First-principles data

transition-state theory on r2SCAN+rVV10 with PBEsol's prefactor predicts that a single Co atom adsorbed on Mo(100) (remark: this method missed its lab check on barriers; functionals disagree on its spin; the slab's magnetism may be an artefact; the prefactor is assumed, and may be tenfold off) has an exchange rate per path with a surface atom at 25 °C of 1.2e-08 s⁻¹, an exchange rate per path with a surface atom at 100 °C of 0.00016 s⁻¹, an exchange rate per path with a surface atom at 250 °C of 7.6 s⁻¹ and an exchange rate per path with a surface atom at 400 °C of 3000 s⁻¹.

transition-state theory on RPBE with r2SCAN+rVV10's prefactor gives a single Mo adatom on Cu(100) with 0.25 ML Ge substituted into the top layer (remark: not checked against measurements; the adatom is metastable, as it's lower once it enters or rearranges the surface; the added element's arrangement is assumed; the prefactor is assumed, and may be tenfold off) an exchange rate per path with a surface atom at 25 °C of 1.1e+08 s⁻¹, an exchange rate per path with a surface atom at 100 °C of 8.7e+08 s⁻¹, an exchange rate per path with a surface atom at 250 °C of 9.1e+09 s⁻¹ and an exchange rate per path with a surface atom at 400 °C of 3.4e+10 s⁻¹.

transition-state theory on r2SCAN+rVV10 predicts that a single Mo adatom on Ta(110) with 0.25 ML Ag substituted into the top layer (remark: not checked against measurements; the added element's arrangement is assumed; the prefactor is assumed, and may be tenfold off) has an exchange rate per path with a surface atom at 25 °C of 15 s⁻¹, an exchange rate per path with a surface atom at 100 °C of 3200 s⁻¹, an exchange rate per path with a surface atom at 250 °C of 1.5e+06 s⁻¹ and an exchange rate per path with a surface atom at 400 °C of 4.6e+07 s⁻¹.

transition-state theory on PBEsol with r2SCAN+rVV10's prefactor predicts that a single Ru adatom on W(110) with 0.25 ML Cu substituted into the top layer (remark: not checked against measurements; the added element's arrangement is assumed; the prefactor is assumed, and may be tenfold off) has an exchange rate per path with a surface atom at 25 °C of 2.5e-06 s⁻¹, an exchange rate per path with a surface atom at 100 °C of 0.010 s⁻¹, an exchange rate per path with a surface atom at 250 °C of 130 s⁻¹ and an exchange rate per path with a surface atom at 400 °C of 26000 s⁻¹.